Calculated properties

Compound, Space group, Functional, N(E) within ~0.2 eV of EF [states/eV per atom]
η-AuSn4, Ccce, HSE06, 0.366